Computed values

crystal; case; functional; remark; result
bare RuAl(110); C atom (bonded to 3 H and Al) of intact adsorbed AlMe3, coverage 1.00 per nm²; RPBE ΔSCF on r²SCAN+rVV10 geometries; not checked against measurements; core-level C 1s binding-energy shift (relative to C bonded to 3 H and Al in gaseous AlMe3, after adding the adsorbate-free surface's work function) -1.61 eV
bare amorphous InGaZnO4; "C atom (bonded to H, 2 C and Mg; one of 2 alike) of intact adsorbed MgCp2, coverage 0.86 per nm²"; r²SCAN ΔSCF on r²SCAN+rVV10 geometries; "not checked against measurements; one small patch, and a learned potential made the glass; partly dissociated, with a bond stretched by over 18%; at best metastable, as a reacted form is lower"; "core-level C 1s binding-energy shift (relative to C bonded to H, 2 C and Mg in gaseous MgCp2) -0.40 eV; initial-state part of the C 1s shift (relative to C bonded to H, 2 C and Mg in gaseous MgCp2) 0.84 eV; final-state (screening) part of the C 1s shift (relative to C bonded to H, 2 C and Mg in gaseous MgCp2) -1.24 eV"
hydroxylated alpha-phase Al₂O₃ (0001) with 15.3 × 10¹⁴ bridging OH groups per cm²; "C atom (in a molecule with no bond to the surface; bonded to H and 2 C) of intact adsorbed acetylacetone (enol), coverage 0.73 per nm²"; PBEsol ΔSCF on r²SCAN+rVV10 geometries; not checked against measurements; core-level C 1s binding-energy shift (relative to C bonded to H and 2 C in gaseous Hacac) -0.85 eV
surface-hydroxylated m-HfO₂(1̄11) (2.3 OH_t and 2.3 OH_br per nm²); "C atom (in C12H14Hf; bonded to 3 C and Hf; C-C 1.41 to 1.49 Å, C-Hf 2.62 Å) of the adsorbed product of the step O-H* + O-Hf(MeCp)2(OMe)* → (O)2Hf(MeCp)2* + MeOH (earlier: Hf(MeCp)2Me(OMe) binds at O-H and loses Me as CH4), coverage 0.76 per nm²"; HSE06 ΔSCF on r²SCAN+rVV10 geometries; "not checked against measurements; the product may have lower forms"; core-level C 1s binding-energy shift (relative to C bonded to 3 C and Hf in gaseous Hf(MeCp)2Me(OMe)) -0.12 eV
dried amorphous SiO2, with strained, exposed Si and 1.4 free OH per nm²; "C atom (bonded to 3 H and C; 0.4 Å above the adsorbate-free surface's top heavy atom) of intact adsorbed SiMe3(NEt2), coverage 0.69 per nm²"; PBEsol ΔSCF on r²SCAN+rVV10 geometries; "not checked against measurements; one small patch, and a learned potential made the glass; the surface is metastable, as it has a lower form"; core-level C 1s binding-energy shift (relative to C bonded to 3 H and C in gaseous SiMe3(NEt2)) 0.21 eV
bare Mo(110) slab; "C atom (bonded to H, 2 C and Ru, and to Mo of the surface; C-C 1.42 to 1.51 Å, C-Ru 2.23 Å, C-surface Mo 2.19 Å) of intact adsorbed (benzene)(1,3-cyclohexadiene)ruthenium, coverage 0.89 per nm²"; PBEsol ΔSCF on r²SCAN+rVV10 geometries; "not checked against measurements; partly dissociated, with a bond stretched by over 18%"; core-level C 1s binding-energy shift (relative to C bonded to H, 2 C and Ru in gaseous Ru(C6H6)(chd), 1.42, 1.43 and 2.13 Å from its heavy neighbours, after adding the adsorbate-free surface's work function) -0.17 eV
clean (101̄0) surface of wurtzite ZnO; "C atom (in C3H9Si; bonded to 3 H and Si; one of 3 alike) of the adsorbed product of the step SiMe3(NMe2) → SiMe3* + NMe2*, coverage 0.75 per nm²"; r²SCAN ΔSCF on r²SCAN+rVV10 geometries; "not checked against measurements; the product may have lower forms"; "core-level C 1s binding-energy shift (relative to C bonded to 3 H and Si in gaseous SiMe3(NMe2)) -0.23 eV; initial-state part of the C 1s shift (relative to C bonded to 3 H and Si in gaseous SiMe3(NMe2)) 1.03 eV; final-state (screening) part of the C 1s shift (relative to C bonded to 3 H and Si in gaseous SiMe3(NMe2)) -1.26 eV"
clean NiSi(010) surface (indexed in Pnma with b as the shortest axis); "C atom (in C2H5S; bonded to 2 H, C and S) of reacted EtSH (split into C2H5S (on Si) and H (on Si)), coverage 0.89 per nm²"; r²SCAN ΔSCF on r²SCAN+rVV10 geometries; "not checked against measurements; the thin slab distorts; the surface is metastable, as it has a lower form; other products may be lower"; "core-level C 1s binding-energy shift (relative to C bonded to 2 H, C and S in gaseous EtSH, after adding the adsorbate-free surface's work function) -1.81 eV; initial-state part of the C 1s shift (relative to C bonded to 2 H, C and S in gaseous EtSH, after adding the adsorbate-free surface's work function) 1.01 eV; final-state (screening) part of the C 1s shift (relative to C bonded to 2 H, C and S in gaseous EtSH, after adding the adsorbate-free surface's work function) -2.82 eV"